Simulation summary

| Crystal | Symmetry | System | Functional | Result | experiment |
|---|---|---|---|---|---|
| LiSiBO$_4$ | R3 | - | r2SCAN | E$_{form}$ -2.74 eV per atom | - |
| CaBeSi | P6$_3$/mmc | - | PBE | calculated density 2.25 g/cm³; E$_{coh}$ 3.74 eV per atom; density of states at the Fermi level 0.28 per eV per atom | - |
| CoAlO$_3$ | R-3 | - | r2SCAN | magnetization M 0.00 μB per atom | - |
| FeSi | Pm-3m | - | r2SCAN | calculated density 6.87 g/cm³; E$_{hull}$ (compound itself excluded from the hull) 6 meV per atom; E$_{coh}$ 4.94 eV per atom; density of states at the Fermi level 0.13 per eV per atom | FeSi (cubic, P213): density = 6.1 g/cm³ (298 K) |
| Rb$_3$Cu$_4$Se$_4$ | C2/m | - | PBE | magnetization M 0.00 μB per atom | - |
| Au$_2$Al(111) surface | Fm-3m | - | r2SCAN+rVV10 | specific surface energy 1.05 J/m2 | - |
| CaMgS$_2$ | R-3m | - | r2SCAN | mean atomic volume 20.2 Å3/atom | - |
| MgIr3B4 | P63/m | - | r2SCAN | E$_{form}$ -0.34 eV per atom | - |
| BaSrScAlPo$_5$ | Cmc2$_1$ | - | HSE06 | calculated lowest direct bandgap 1.36 eV | - |
| ScRhV2O8 | C2/m | - | r2SCAN | magnetization M 0.00 μB per atom | - |
| SrPaF7 | P21/m | - | r2SCAN | mean atomic volume 14.7 Å3/atom | - |
| Cs$_2$IBr | Pmma | - | HSE06 | calculated E$_g$ 4.91 eV | - |
| Na$_3$TaTe$_4$ | I-43m | - | r2SCAN+rVV10 | E$_{form}$ -0.74 eV per atom | - |
| Hf2SnN MAX phase | P63/mmc | - | r2SCAN | E$_{form}$ -1.11 eV per atom | - |
| Nb10Ni2Sn6O | P-62m | no spin | r2SCAN | E$_{form}$ -0.31 eV per atom | - |
| L12 Pt3Zn | Pm-3m | (110) surface | r2SCAN | specific surface energy 1.88 J/m2 | - |
| O3-NaCrO2 | R-3m | neutral O vacancy | r2SCAN+U | total magnetic moment difference (cell with one vacancy minus perfect cell) 0.00 μB | - |
| rhombohedral HgGeO3 | R-3, #148 | - | r2SCAN+rVV10 | calculated E$_g$ 0.61 eV | - |
| AgZn$_2$InTe$_4$ | I-42m | - | HSE06 | calculated lowest direct bandgap 1.47 eV | - |
| SrFe$_2$As$_2$ | I4/mmm | - | r2SCAN | magnetization M 0.00 μB per atom | - |
| ZnTe grown at 1000 °C (anion share 0.65) with As at a doping level of 10^17.4 cm⁻³ | - | - | VASP (PBEsol with hybrid band edges) | log₁₀(p/cm⁻³) 17.65; log10 of the compensating charge concentration in cm⁻³ 14.26; thermodynamic supersaturation -0.692 eV | - |
| LiInW$_2$O$_8$ | C2/c | - | HSE06 | calculated lowest direct bandgap 4.73 eV | - |
| Si–O–Si(NH) dimer capped with chlorine on the left and NH$_2$ on the right | - | - | r2SCAN ΔSCF with a full core hole | O 1s core-level shift -0.56 eV; ΔBE(Si 2p, left atom) 1.85 eV | - |
| Sr$_3$SnS | R-3c | - | r2SCAN | calculated density 3.87 g/cm³; E$_{coh}$ 3.67 eV per atom | - |